Simulation summary

zinc-blende aluminium phosphide (F-43m, #216), Ba_Al defect
functional: HSE06
shortest Ba–P bond length, q = +1: 2.89 Å
Δr(Ba) from the lattice site, q = +1: 1.07 Å
shortest Ba–P bond length, q = 0: 2.81 Å
Δr(Ba) from the lattice site, q = 0: 0.90 Å
shortest Ba–P bond length, q = -1: 2.83 Å
Δr(Ba) from the lattice site, q = -1: 0.66 Å